DFT results

LDA run on BaTiO3/CaTiO3 superlattice (perovskite structure, (110) orientation), 1 and 1 cation planes in turn, stress-free, space group Amm2, pseudocubic axes a ≤ b (remark: the same calculation in r2SCAN+rVV10 missed its lab check; functionals give different forms of the perovskite cell; the cell is polar, so this may be a frozen ferroelectric's response) finished: soft-mode frequency ωs in the a direction = 225 cm-1, soft phonon frequency for polarization along b = 197 cm-1, ω_soft (E ∥ c) = 112 cm-1, soft-mode share of the a-axis lattice permittivity = 0.81, soft-mode fraction of the ionic dielectric constant along b = 0.50, proportion of the ionic dielectric response along c arising from the soft phonon = 0.17
r2SCAN+rVV10 run on TiO2:B (anatase, 3 B_Ti and 1 B_int in 16 formula units), lowest arrangement found, stress-free, space group P1, the ideal anatase cell's axes a ≤ b (remark: this method missed its lab check) finished: soft-mode frequency ωs in the a direction = 311 cm-1, soft phonon frequency for polarization along b = 290 cm-1, ω_soft (E ∥ c) = 359 cm-1, soft-mode share of the a-axis lattice permittivity = 0.10, soft-mode fraction of the ionic dielectric constant along b = 0.05, proportion of the ionic dielectric response along c arising from the soft phonon = 0.17